{"compound": "clean (0001) surface of ruthenium", "system": "tetrakis(dimethylamido)hafnium adsorbed on a full inhibitor layer of benzenethiol (bound by PhSH → C6H5S* + ½ H2; 1.9 per nm²), 1.57 nm² cell", "method": "r²SCAN+rVV10", "remark": "not checked against measurements", "molecular E_ads, negative for exothermic adsorption [eV]": -0.90}
{"compound": "amorphous HfO2 with 6.7 OH per nm² plus the O-MoOF3* groups left by O-H* + MoOF4 → O-MoOF3* + HF", "system": "H2 adsorbed, 1.19 nm² cell", "method": "ωB97M-V//r²SCAN+rVV10", "remark": "not checked against measurements; one patch of a glass that a learned potential made; the precursor's own reaction is doubtful", "molecular E_ads, negative for exothermic adsorption [eV]": -0.09}
{"compound": "clean (110) surface of tungsten", "system": "tetrakis(dimethylamido)hafnium adsorbed on a full inhibitor layer of CF3C2H4SH (bound by CF3C2H4SH → C3H4SF3* + ½ H2; 6.1 per nm²), less one molecule per cell,, 1.48 nm² cell", "method": "optB88-vdW//r²SCAN+rVV10", "remark": "not checked against measurements; the reference layer relaxed to a lower form", "molecular E_ads, negative for exothermic adsorption [eV]": -0.83}
{"compound": "cobalt (0001) with 100% of its fcc hollows filled by adsorbed H", "system": "MoF6 adsorbed, 0.84 nm² cell", "method": "RPBE//r²SCAN+rVV10", "remark": "not checked against measurements; crowded by its periodic images; the adsorbed molecule is an ion", "molecular E_ads, negative for exothermic adsorption [eV]": 0.01}